Q: What does HISS give for a vacancy of Ge next to a vacancy of Ge in diamond-cubic Ge [Fd-3m] (net spin 1 μB at charge -1 and 2 μB at charge -2) (remark: the spin is unsure; this method missed its lab check)?
A: The (-1/-2) level relative to the valence band maximum is 0.56 eV and the (-1/-2) level's depth below the conduction band minimum is 0.51 eV.

Q: What does HSE06 give for Pd incorporated on the Ba sublattice in rhombohedral BaTiO<sub>3</sub> (remark: less sure for a partly filled d or f shell; the host's gap is unsure)?
A: The (-1/-2) level relative to the valence band maximum is 3.50 eV and the (-1/-2) level's depth below the conduction band minimum is 0.65 eV.

Q: What does r2SCAN give for Li incorporated on the Zn sublattice complexed with Li incorporated on the Zn sublattice in monoclinic InGaZnO<sub>4</sub> [P2/m, #10] (no cation disorder, net spin moment per supercell 1 μB in charge state -1 and 0 μB in charge state -2) (remark: the pair isn't bound at some charges; this method missed its lab check)?
A: The (-1/-2) level relative to the valence band maximum is 0.37 eV and the (-1/-2) level's depth below the conduction band minimum is 1.42 eV.

Task: estimate the G0W0 from r2SCAN + r2SCAN relaxation energies result for the Si interstitial in cubic InAl<sub>3</sub>P<sub>4</sub> [P-43m, #215] (ordered alloy) (remark: a lower state may be missing; the guest may have taken a host atom's site; a charge may not be stable; the host's gap may be too narrow; not converged with the cell's size; not checked against measurements).
Answer: acceptor ionization energy (0/-1) 2.56 eV

Task: estimate the r2SCAN result for La incorporated on the Zr sublattice complexed with Y incorporated on the Zr sublattice in baddeleyite (ZrO<sub>2</sub>) (ground-state configuration in each charge state) (remark: the pair may not be bound; its two charges lie on unlike sites or axes; not checked against measurements).
Answer: (0/-2) level relative to the valence band maximum 0.32 eV, rate of change with pressure of E<sub>T</sub> − E<sub>V</sub> for the (0/-2) level 10 meV/GPa and pressure coefficient of E<sub>C</sub> − ε(0/-2) -9 meV/GPa

Q: What does HSE06 give for Rh incorporated on the Ge sublattice in alpha-quartz GeO<sub>2</sub> [P3<sub>1</sub>21, #152] (remark: not converged with the cell's size; less sure for a partly filled d or f shell; the carriers may be the host's own; a charge may not be stable; the host's gap may be too narrow)?
A: The (+4/+2) level relative to the valence band maximum is 0.65 eV and the (+4/+2) level's depth below the conduction band minimum is 4.94 eV.

Q: What does G0W0 from r2SCAN + r2SCAN+rVV10 relaxation energies give for Sb incorporated on the Cd sublattice in zinc-blende CdTe [F-43m, #216] (remark: a charge may not be stable; spin-orbit coupling matters here, and is left out; not converged with the cell's size; not checked against measurements)?
A: The (+2/+1) level relative to the valence band maximum is 0.09 eV.

Q: What does r2SCAN give for N incorporated on the O sublattice complexed with N incorporated on the O sublattice in cuprite Cu<sub>2</sub>O (ground-state configuration in each charge state) (remark: the spin is unsure; one charge would lose its carrier to a band; not checked against measurements)?
A: The (+1/0) level relative to the valence band maximum is -0.17 eV, the rate of change with pressure of E<sub>T</sub> − E<sub>V</sub> for the (+1/0) level is 0 meV/GPa and the pressure coefficient of E<sub>C</sub> − ε(+1/0) is 18 meV/GPa.

Q: What does HSE06 give for an Nb atom at an interstitial site inside a suspended 2H-MoS<sub>2</sub> monolayer (remark: the same atoms are lower as another defect; such values missed their lab check)?
A: The acceptor ionization energy (0/-1) is 1.35 eV, the (0/-1) level's depth below the conduction band minimum is 0.87 eV and the (0/-1) transition level referenced to vacuum is -5.02 eV.

Q: What does r2SCAN give for Au on Si's site next to Ga on Si's site in diamond cubic Si [Fd-3m] (net spin 2 μB at charge 0 and 1 μB at charge -1) (remark: the spin is unsure; this method missed its lab check)?
A: The acceptor ionization energy (0/-1) is 0.50 eV and the (0/-1) level's depth below the conduction band minimum is 0.28 eV.

Q: What does HSE06 give for the W interstitial in monoclinic HfO<sub>2</sub> [P2<sub>1</sub>/c, #14] (spin-polarized, total moment 0 μB at charge state +4 and 1 μB at charge state +3) (remark: the spin is unsure; an unsure charge correction)?
A: The (+4/+3) level relative to the valence band maximum is 2.37 eV and the (+4/+3) level's depth below the conduction band minimum is 3.35 eV.

Q: What does r2SCAN with HSE06 band edges give for Zr incorporated on the Ga sublattice in cubic Ga<sub>3</sub>AlP<sub>4</sub> [P-43m, #215] (ordered alloy) (remark: less sure for a partly filled d or f shell; this method missed its lab check)?
A: The (+1/0) level relative to the valence band maximum is 1.42 eV, the donor ionization energy (+1/0) is 0.86 eV, the acceptor ionization energy (0/-1) is 2.14 eV and the (0/-1) level's depth below the conduction band minimum is 0.14 eV.